r2SCAN with semicore states run on reduced-density amorphous InGaZnO₄ (ρ = 5.53 g cm⁻³), Zn atom (bonded to 4 O at 1.87 to 2.13 Å), defect-free, quenched sample 3 (remark: such values missed their lab check; a learned potential made the glass) finished: quadrupole coupling C_Q of ⁶⁷Zn = 24.4 MHz
r2SCAN run on amorphous indium gallium zinc oxide with an atomic ratio of In:Ga:Zn = 1:1:2, Zn atom (bonded to 4 O; 3.89 Å from the defect) at interstitial H (charge -1; as H on metal; nearest metals Ga at 1.6 Å, Zn at 2.1 Å, Ga at 2.6 Å, Zn at 2.7 Å and Ga at 3.1 Å) (remark: such values missed their lab check; a learned potential made the glass; usually not the lowest form at this charge) finished: quadrupole coupling C_Q of ⁶⁷Zn = 24.6 MHz, field-gradient asymmetry η = 0.45
r2SCAN run on amorphous InZnO_x (In/Zn = 2/1), Zn atom (bonded to 4 O; 2.42 Å from the defect) at interstitial H (charge +1; as a hydroxyl; nearest metals Zn at 2.4 Å, In at 2.7 Å, In at 2.7 Å, Zn at 2.8 Å and In at 2.9 Å) (remark: such values missed their lab check; a learned potential made the glass; includes a lasting rearrangement of the glass; the sign means little, as η is near 1) finished: quadrupole coupling C_Q of ⁶⁷Zn = 21.1 MHz, field-gradient asymmetry η = 0.94
HSE06 on r2SCAN geometries run on amorphous indium gallium zinc oxide with an atomic ratio of In:Ga:Zn = 2:1:1, Zn atom (bonded to 3 O; 3.93 Å from the defect) at interstitial H (charge +1; as a hydroxyl; nearest metals Zn at 2.4 Å, Ga at 2.5 Å, In at 2.6 Å, In at 2.7 Å and In at 2.7 Å) (remark: such values missed their lab check; a learned potential made the glass) finished: quadrupole coupling C_Q of ⁶⁷Zn = 55.0 MHz
r2SCAN run on amorphous InZnO_x (In/Zn = 1/3), Zn atom (bonded to 5 O at 1.97 to 2.19 Å), defect-free, quenched sample 4 (remark: such values missed their lab check; a learned potential made the glass) finished: quadrupole coupling C_Q of ⁶⁷Zn = 21.0 MHz, field-gradient asymmetry η = 0.27
LAK on r2SCAN geometries run on amorphous Ga-Zn oxide (Ga:Zn = 1:5), Zn atom (bonded to 4 O; 3.70 Å from the defect) at an O vacancy holding two H (charge +2; as one H on metal and a hydroxyl; the missing O was bonded to 2 Ga and 1 Zn; nearest metals Ga at 1.4 Å, Zn at 1.9 Å, Ga at 2.3 Å, Zn at 3.6 Å and Zn at 3.6 Å) (remark: such values missed their lab check; a learned potential made the glass; includes a lasting rearrangement of the glass) finished: quadrupole coupling C_Q of ⁶⁷Zn = 28.5 MHz
HSE06 on r2SCAN geometries run on amorphous indium gallium zinc oxide with an atomic ratio of In:Ga:Zn = 1:1:4, Zn atom (bonded to 4 O; 3.12 Å from the defect) at an O vacancy (charge +2; the missing O was bonded to 1 In and 3 Zn; nearest metals In at 2.0 Å, Zn at 2.4 Å, Zn at 2.4 Å, Zn at 2.5 Å and Zn at 3.1 Å) (remark: such values missed their lab check; a learned potential made the glass) finished: quadrupole coupling C_Q of ⁶⁷Zn = 18.4 MHz
r2SCAN run on amorphous In-Ga-Zn oxide (In:Ga:Zn = 1:3:6), Zn atom (bonded to 5 O; 3.02 Å from the defect) at an O vacancy holding one H (charge -1; as H on metal; the missing O was bonded to 1 In, 2 Ga and 1 Zn; nearest metals Ga at 1.7 Å, Ga at 1.7 Å, Zn at 1.9 Å, In at 2.6 Å and Ga at 3.2 Å) (remark: such values missed their lab check; a learned potential made the glass; metals trap two of the electrons, and in HSE06 such forms are almost never as stable as charge +1) finished: quadrupole coupling C_Q of ⁶⁷Zn = 23.4 MHz, field-gradient asymmetry η = 0.42
LAK on r2SCAN geometries run on amorphous indium gallium zinc oxide with an atomic ratio of In:Ga:Zn = 1:3:2, Zn atom (bonded to 3 O and 1 H; to 3 O without the defect; 1.69 Å from the defect) at an O vacancy holding one H (charge +1; as H on metal; the missing O was bonded to 1 In, 1 Ga and 1 Zn; nearest metals Zn at 1.7 Å, Ga at 2.0 Å, In at 2.6 Å, Ga at 3.1 Å and Ga at 3.2 Å) (remark: such values missed their lab check; a learned potential made the glass) finished: quadrupole coupling C_Q of ⁶⁷Zn = 24.1 MHz
LAK on r2SCAN geometries run on amorphous indium gallium zinc oxide with an atomic ratio of In:Ga:Zn = 3:1:2, Zn atom (bonded to 4 O; 3.86 Å from the defect) at interstitial H (charge +1; as a hydroxyl; nearest metals Zn at 2.2 Å, Ga at 2.5 Å, Ga at 2.8 Å, Zn at 2.8 Å and In at 3.0 Å) (remark: such values missed their lab check; a learned potential made the glass) finished: quadrupole coupling C_Q of ⁶⁷Zn = -19.1 MHz
HSE06 on r2SCAN geometries run on amorphous indium gallium zinc oxide with an atomic ratio of In:Ga:Zn = 1:2:1, Zn atom (bonded to 4 O; 3.87 Å from the defect) at interstitial H (charge +1; as a hydroxyl; nearest metals Zn at 2.4 Å, In at 2.6 Å, In at 2.6 Å, Ga at 2.9 Å and Ga at 3.0 Å) (remark: such values missed their lab check; a learned potential made the glass) finished: quadrupole coupling C_Q of ⁶⁷Zn = 27.9 MHz
r2SCAN run on amorphous In-Zn oxide (In:Zn = 1:5), Zn atom (bonded to 4 O; 2.99 Å from the defect) at an O vacancy holding one H (charge -1; as H on metal; the missing O was bonded to 1 In and 3 Zn; nearest metals Zn at 1.8 Å, Zn at 2.2 Å, In at 2.3 Å, Zn at 2.5 Å and Zn at 3.1 Å) (remark: such values missed their lab check; a learned potential made the glass; it may ionize in a larger cell; metals trap two of the electrons, and in HSE06 such forms are almost never as stable as charge +1) finished: quadrupole coupling C_Q of ⁶⁷Zn = 25.5 MHz, field-gradient asymmetry η = 0.68
r2SCAN run on amorphous GaZnO_x (Ga/Zn = 1/2), Zn atom (bonded to 4 O; 3.75 Å from the defect) at an O vacancy (charge 0; the missing O was bonded to 1 Ga and 2 Zn; nearest metals Zn at 1.4 Å, Ga at 1.5 Å, Zn at 2.2 Å, Ga at 3.2 Å and Ga at 3.5 Å) (remark: such values missed their lab check; a learned potential made the glass; the sign means little, as η is near 1) finished: quadrupole coupling C_Q of ⁶⁷Zn = -19.3 MHz, field-gradient asymmetry η = 0.90